Q: What does DFT (r2SCAN) give for ordered LaZn0.5Hg2.5Si (Amm2)?
A: The theoretical density is 10.22 g/cm^3, the average distance from each atom to its closest neighbor is 2.714 angstrom, the a is 6.378 angstrom, the length of lattice vector b is 6.318 angstrom, the length of lattice vector c is 11.31 angstrom and the avg. distance from Zn to its 4 NNs is 2.609 angstrom.

Task: estimate the DFT-PBEsol result for BaIr2Ni (R-3m).
Answer: calculated VBM–CBM gap 0.00 eV

Q: What does DFT-PBEsol give for ordered Cs0.5K1.5AuBi (Pm)?
A: The formation energy per atom is -0.39 eV atom⁻¹.

Task: estimate the HSE06+D3(BJ) result for ZrPtS2Se2 (P-3m1).
Answer: V/N 20.9 Å³/atom